Compound	Symmetry	Functional	Result
Nb2Sn3S2Se8	P3m1, no. 156	rev-vdW-DF2	heat of formation -0.53 eV atom⁻¹
Y2IrZn	P4/mmm	SevenNet-l3i5 (machine-learned potential)	cell volume per atom 21.7 Å^3/atom